First-principles data

formula & space group & case & functional & remark & E$_{form}$ [eV atom⁻¹] & measured \\
\hline
Hg$_{2}$Zn$_{4}$Se$_{5}$Te & #156 & - & SevenNet-l3i5 (machine-learned potential) & - & -0.47 & - \\
Mg$_{2}$CuO$_{3}$ & #164 & - & PBEsol & - & -1.98 & - \\
HfPtSe$_{4}$ & #10 & - & LDA & doubtful: it includes the strain energy of another functional's geometry & -0.77 & - \\
PdCuSnBi & #156 & - & PBEsol & - & -0.21 & - \\
fluorite-type LuH$_{2}$ & - & - & WC & doubtful: it includes the strain energy of another functional's geometry & -0.74 & formation enthalpy = -49.5 kcal/mol (from dissociation pressures) \\
ordered HfS$_{1.5}$Se$_{0.5}$ & - & 2D sheet & PET-MAD-S 1.6 (machine-learned potential) & - & -1.74 & - \\
ScAl$_{3}$O$_{6}$ & #6 & - & MACE-MPA-0 (machine-learned potential) & - & -3.07 & - \\
MoSi2-type TaNi$_{2}$ & - & - & rSCAN & doubtful: it includes the strain energy of another functional's geometry & -0.31 & - \\
Na5FeGe2O8 & C2 & - & PBE+U & - & -2.02 & - \\
Sr$_{2}$SnTiO$_{6}$ & #123 & - & PBEsol & - & -2.69 & - \\
PtPd$_{2}$CoSi$_{4}$ & #6 & - & SevenNet-0 (machine-learned potential) & - & -0.60 & - \\
Ni8Ge3Si & Pmm2 & - & r2SCAN & - & -0.30 & - \\
LiAg2Al & Fm-3m & - & PBEsol & - & -0.26 & - \\
ordered Sn$_{0.125}$Ge$_{0.875}$ & #25 & - & PBE & - & 0.05 & - \\
CdS & P-6m2 & - & PBE+D3(BJ) & - & -0.43 & CdS (P63mc): formation enthalpy = -144 kJ/mol (298 K) \\
ordered GeSe$_{0.5}$Te$_{0.5}$ & #8 & Cm-type order, 56% pairs of dissimilar atoms & PBEsol & - & -0.17 & - \\
ordered Hg$_{0.2}$Zn$_{0.8}$S$_{0.6}$Se$_{0.4}$ & #160 & - & PBEsol & - & -0.61 & - \\
Mn2CoCuSb2 & R3m & - & PET-OMat-S (machine-learned potential) & - & -0.04 & - \\
Hg$_{2}$Cd$_{2}$O$_{3}$S & #123 & - & PBE & - & -0.74 & - \\
K$_{2}$SnCl$_{6}$ & #225 & - & LDA & - & -1.67 & formation enthalpy = -1.748 eV/atom (single crystal, 298 K) \\
CoTe2 & Pa-3 & - & LDA & doubtful: it includes the strain energy of another functional's geometry & -0.26 & CoTe2 (Pnnm): formation enthalpy = -19.5 kcal/mol (measured at 603-723 K, corrected to 298 K with estimated heat capacity change, emf cell) \\
SrPbHf$_{2}$O$_{6}$ & #123 & - & TPSS & doubtful: it includes the strain energy of another functional's geometry & -3.01 & - \\
ordered Cd$_{3}$P$_{1.5}$As$_{0.5}$ & #166 & - & PET-OMat-S (machine-learned potential) & - & 0.11 & - \\
PtCuAl$_{2}$ & #164 & - & PBEsol & - & -0.46 & - \\